Calculated properties

- intermediate in the aqueous cleavage of the Si-N bond of Si(OPO(OH)2)(OH)2-NHSiH3 (a cluster model of nitride in phosphoric acid) by OH⁻ with N(CH3)4⁺, 3 further explicit waters, etchant at 1 mol/L, its parts already together, associative path; at this point: adduct: B3LYP-D4/C-PCM Si–N distance to the leaving group 2.015 angstrom
- bare W(110), surface W atom (bonded to 10 W, and to F and B of the adsorbate; 0.1 Å above the adsorbate-free surface's top heavy atom; one of 3 alike) beside intact adsorbed BF3, coverage 0.88 per nm²: PBEsol ΔSCF on r²SCAN+rVV10 geometries (remark: its lab check passed, but had no case like this) EB(W 4f7/2) (EF = 0, calibrated to one experimental line) 31.40 eV, W 4f7/2 binding energy shift relative to the substrate peak 0.01 eV